chlorinated ($\bar{1}$11)-oriented slab of monoclinic HfO$_{2}$ with 9.2 × 10¹⁴ chlorine atoms per cm², reaction Hf* + NMe3(g) → Hf(NMe3)* at a top Hf atom (originally bonded to 4 O and 3 Cl), 1.31 nm² cell by HSE06-D3(BJ)//r2SCAN+rVV10 (remark: not checked against measurements; includes the strain of a crowded layer; may include a rearrangement of the surface) → reaction energy of the ligand's uptake -1.21 eV
amorphous-phase Al$_{2}$O$_{3}$, θ(F) = 7.2 nm⁻², reaction Al* + CO(g) → Al(CO)* at a top Al atom (originally bonded to 2 O and 2 F), 1.11 nm² cell by r2SCAN+rVV10 (remark: not checked against measurements; a state may be metastable; one patch of a glass that a learned potential made; the surface is metastable, as it has a lower form) → reaction energy of the ligand's uptake -0.30 eV
α-AlF3(01-12) at its fivefold site, reaction Al* + THF(g) → Al(THF)* at a top Al atom (originally bonded to 5 F), 1.92 nm² cell by ωB97M-V//r2SCAN+rVV10 (remark: not checked against measurements) → reaction energy of the ligand's uptake -2.08 eV